Simulation summary

formula, space group, theory, stiffness coefficient c11 [GPa], stiffness coefficient c12 [GPa], stiffness coefficient c13 [GPa], stiffness coefficient c22 [GPa], stiffness coefficient c23 [GPa], stiffness coefficient c33 [GPa]
orthorhombic La6ScMg5, #65, r2SCAN meta-GGA, 72.2, 2.7, 29.2, 72.9, 27.8, 44.4